Within HSE06, a substitutional tellurium impurity at the oxygen site in baddeleyite-type hafnium(IV) oxide (3-fold Hf-coordinated O site, mean distance 2.08 Å, total magnetic moment 1 μB for q = +3 and 0 μB for q = +2, metastable configuration for q = +3) (remark: it has rearranged away from the named sites; one charge is never the lowest (negative U); the host also self-traps holes; such values missed their lab check) is found to have a full width at half maximum of the emission band at 0 K for hole capture at charge +2 of 0.48 eV.
B on Si's site next to interstitial H in beta-Si3N4 [P63/m] (net spin 1 μB at charge -1 and 0 μB at charge -2, in a metastable form at charge -1) was studied in r2SCAN (remark: it has rearranged away from the named sites; one charge is never the lowest (negative U); the pair isn't bound at some charges; such values missed their lab check), where its full width at half maximum of the emission band at 0 K for electron capture at charge -1 equals 0.67 eV.
A silicon–carbon divacancy in 4H-carborundum (quasi-cubic (k) C and Si sites, total magnetic moment 1 μ_B for q = -1 and 0 μ_B for q = -2, metastable configuration for q = -2) was studied in HISS (remark: such values missed their lab check), where its full width at half maximum of the emission band at 0 K for hole capture at charge -2 equals 0.42 eV.
A defect pair of an interstitial hydrogen atom and a substitutional carbon impurity at the oxygen site in α-quartz silicon(IV) oxide (total spin moment of 1 μB in the 0 charge state and 0 μB in the -1 charge state) was studied in r2SCAN (remark: such values missed their lab check), where its full width at half maximum of the emission band at 0 K for electron capture at charge 0 equals 0.66 eV and its full width at half maximum of the emission band at 0 K for hole capture at charge -1 equals 0.68 eV.
Within HSE06, a defect pair of substitutional indium and substitutional boron in elemental silicon-I (total spin moment of 1 μB in the -1 charge state and 0 μB in the -2 charge state) (remark: the pair isn't bound at some charges; such values missed their lab check) is found to have a full width at half maximum of the emission band at 0 K for electron capture at charge -1 of 0.16 eV and a full width at half maximum of the emission band at 0 K for hole capture at charge -2 of 0.13 eV.
Within r2SCAN, a substitutional tungsten impurity at the gallium site in beta-gallium sesquioxide (Ga site type: 6 × O at mean 2.00 Å, spin polarization 0 μB at q = +3 and 1 μB at q = +2) (remark: such values missed their lab check) is found to have a full width at half maximum of the emission band at 0 K for electron capture at charge +3 of 0.53 eV.
Sn on Ga's site next to a vacancy of Ga in wurtzite GaN [P63mc] (net spin 2 μB at charge 0 and 1 μB at charge -1) was studied in HISS (remark: such values missed their lab check), where its full width at half maximum of the emission band at 0 K for electron capture at charge 0 equals 0.45 eV and its full width at half maximum of the emission band at 0 K for hole capture at charge -1 equals 0.44 eV.
Sb on Al's site in α-Al2O3 [R-3c] (net spin 1 μB at charge -1 and 0 μB at charge -2) was studied in DD-r2SCAN (remark: such values missed their lab check), where its full width at half maximum of the emission band at 0 K for hole capture at charge -2 equals 0.69 eV.